Simulation summary

- InGaAl2Bi3As (Cm): DFT (r2SCAN) volume 31 Å³/atom
- GaCrF6 (No. 74): r2SCAN+U volume 16 Å³/atom